First-principles data

At the r2SCAN meta-GGA level, a (102)-oriented surface of shimazakiite-4O (Ca2B2O5) (terminated by O (out of CaBO2) over Ca (out of CaO), BO, O (out of CaO), CaBO (out of CaBO2) and CaO2, from the bulk band edges) shows a conduction band minimum below the vacuum level of 0.29 eV. According to r2SCAN meta-GGA, a (010)-oriented surface of BiScO4 (P2/c) (terminated by 2 O over Sc, from the bulk band edges) has a conduction band minimum below the vacuum level of 6.01 eV. According to HSE06 hybrid DFT, the (116) surface of In2AlP3 (I-4m2) (ending in In2AlP3 over In2AlP3, from the bulk band edges) has a conduction band minimum below the vacuum level of 3.61 eV. At the r2SCAN+rVV10 level, a (101)-oriented surface of C28H28Br2Cd2N4O10 (P-1) (terminated by a half layer of H over H, O, H, a half layer of H and 2 H, from the bulk band edges) shows a conduction band minimum below the vacuum level of 2.73 eV. At the r2SCAN+rVV10 level, the (110) surface of Ca2SbF (Cmce) (ending in Sb over Ca, from the bulk band edges) shows a conduction band minimum below the vacuum level of 2.41 eV. According to r2SCAN meta-GGA, the (001) surface of Cu2ZnSiTe2S2 (C2) (ending in half a plane of Zn over Te, from the bulk band edges) has a conduction band minimum below the vacuum level of 3.91 eV. At the HSE06 hybrid DFT level, a (103)-oriented surface of K4Ru2OCl10 (I4/mmm) (terminated by a half layer of KO over 2 Cl, from the bulk band edges) shows a conduction band minimum below the vacuum level of 5.06 eV. According to HSE06 hybrid DFT, a (001)-oriented surface of BiInTe (Pnma) (terminated by Te over Bi, In and Te, from the bulk band edges) has a conduction band minimum below the vacuum level of 4.17 eV. According to r2SCAN meta-GGA, a (010)-oriented surface of SrB4S7 (Pmn2_1) (terminated by 2 S over SrB2S, from the bulk band edges) has a conduction band minimum below the vacuum level of 2.60 eV. At the r2SCAN+rVV10 level, a (011)-oriented surface of TiSnO3 (P2_1/m) (terminated by Sn over O, from the bulk band edges) shows a conduction band minimum below the vacuum level of 3.34 eV. At the r2SCAN meta-GGA level, the (001) surface of BeSnAsP (I212121) (ending in half a plane of As over BeSn, from the bulk band edges) shows a conduction band minimum below the vacuum level of 4.26 eV. At the r2SCAN+rVV10 level, the (100) surface of CH5B9Br5Cs (P4/nmm) (ending in H over 2 Br and B, from the bulk band edges) shows a conduction band minimum below the vacuum level of 3.09 eV. At the r2SCAN+U level, a (110)-oriented surface of MnCrGeO6 (P4_2nm) (terminated by 3 O over Mn2Cr2Ge2O6, from the bulk band edges) shows a conduction band minimum below the vacuum level of 6.43 eV. According to HSE06 hybrid DFT, a (10-10)-oriented surface of BaNbVO6 (P3) (terminated by a half layer of BaO2 over Nb, from the bulk band edges) has a conduction band minimum below the vacuum level of 3.24 eV. At the r2SCAN meta-GGA level, the (0001) surface of Ba3MgRu2O9 (P63/mmc) (ending in half a plane of Mg over 3 O, from the bulk band edges) shows a conduction band minimum below the vacuum level of 2.61 eV. At the HSE06 hybrid DFT level, a (0001)-oriented surface of Ba3SrTa2O9 (P-3m1) (terminated by a half layer of Sr over Ba, from the bulk band edges) shows a conduction band minimum below the vacuum level of -1.54 eV. According to r2SCAN meta-GGA, a (100)-oriented surface of SrS2 (I4/mcm) (terminated by a half layer of Sr over S, from the bulk band edges) has a conduction band minimum below the vacuum level of 2.08 eV. At the HSE06 hybrid DFT level, a (001)-oriented surface of Ba2Ag(PO4)2 (C2/m) (terminated by O over O and Ba, from the bulk band edges) shows a conduction band minimum below the vacuum level of 4.28 eV. In the lab, CuI (F-43m) shows an electron affinity of 3 eV. According to HSE06 hybrid DFT, a (01-11)-oriented surface of CuI (P-3m1) (terminated by Cu over I, from the bulk band edges) has a conduction band minimum below the vacuum level of 2.87 eV. According to HSE06 hybrid DFT, a (11-20)-oriented surface of SrTiSi3O9 (P-6c2) (terminated by O over a half layer of Si2O6, Si and 2 O, from the bulk band edges) has a conduction band minimum below the vacuum level of 5.59 eV. At the HSE06 hybrid DFT level, a (11-20)-oriented surface of La3MnGaS7 (P6_3) (terminated by La over LaS2, from the bulk band edges) shows a conduction band minimum below the vacuum level of 1.54 eV. At the r2SCAN+rVV10 level, the (10-1) surface of C8H12Li2N2O13 (P21/m) (ending in O over 2 H, from the bulk band edges) shows a conduction band minimum below the vacuum level of 4.31 eV. According to HSE06 hybrid DFT, a (210)-oriented surface of MgCd7Te8 (F-43m) (terminated by a half layer of Te over MgCd3, from the bulk band edges) has a conduction band minimum below the vacuum level of 4.47 eV. At the r2SCAN+rVV10 level, the (001) surface of PtGe2Te2Se2 (C2/m) (ending in Se over GeTe, from the bulk band edges) shows a conduction band minimum below the vacuum level of 5.14 eV.